Computed values

an extra Nb atom in amorphous Ti37Al27C36, relaxed from the largest voids, mean over sites; RPBE on r2SCAN geometries (remark: the same calculation in r2SCAN missed its lab check; a learned potential made the glass; other atoms move most in some hops; single hops understate the barrier to diffusion); lowest single-hop migration barrier 1.21 eV; E_sol at the TS of the minimum-barrier hop (vs. bulk Nb) 1.26 eV
an extra Mo atom in amorphous Ir45Ta55, relaxed from the largest voids, mean over sites; RPBE on r2SCAN geometries (remark: the same calculation in r2SCAN missed its lab check; a learned potential made the glass; single hops understate the barrier to diffusion); lowest single-hop migration barrier 1.46 eV
an extra Si atom in amorphous TaC, relaxed from the largest voids, mean over sites; PBEsol on r2SCAN geometries (remark: the same calculation in r2SCAN missed its lab check; a learned potential made the glass; the glass settled further at some sites; single hops understate the barrier to diffusion); lowest single-hop migration barrier 1.50 eV; E_sol at the TS of the minimum-barrier hop (vs. bulk Si) 1.06 eV
Cu interstitial in a-Ti47N33O20, relaxed from the largest voids, site-averaged; PBEsol on r2SCAN geometries (remark: the same calculation in r2SCAN missed its lab check; a learned potential made the glass; the glass settled further at some sites; single hops understate the barrier to diffusion); lowest single-hop migration barrier 0.77 eV; E_sol at the TS of the minimum-barrier hop (vs. bulk Cu) 2.17 eV
Mo interstitial in a-Ti42C17N41, relaxed from the largest voids, site-averaged; RPBE on r2SCAN geometries (remark: the same calculation in r2SCAN missed its lab check; a learned potential made the glass; single hops understate the barrier to diffusion); lowest single-hop migration barrier 1.13 eV; E_sol at the TS of the minimum-barrier hop (vs. bulk Mo) 1.97 eV
Cu interstitial in a-Ta50C25N25, relaxed from the largest voids, site-averaged; PBEsol on r2SCAN geometries (remark: the same calculation in r2SCAN missed its lab check; a learned potential made the glass; single hops understate the barrier to diffusion); lowest single-hop migration barrier 1.49 eV; E_sol at the TS of the minimum-barrier hop (vs. bulk Cu) 1.93 eV
Ta interstitial in a-W4N, relaxed from the largest voids, site-averaged; PBEsol on r2SCAN geometries (remark: the same calculation in r2SCAN missed its lab check; a learned potential made the glass; single hops understate the barrier to diffusion); lowest single-hop migration barrier 2.81 eV; E_sol at the TS of the minimum-barrier hop (vs. bulk Ta) 2.99 eV
an extra Ti atom in amorphous NbN, relaxed from the largest voids, mean over sites; r2SCAN (remark: this method missed its lab check; a learned potential made the glass; some hops end in hardly any well; the glass settled further at some sites; single hops understate the barrier to diffusion); lowest single-hop migration barrier 1.46 eV; E_sol at the TS of the minimum-barrier hop (vs. bulk Ti) 0.03 eV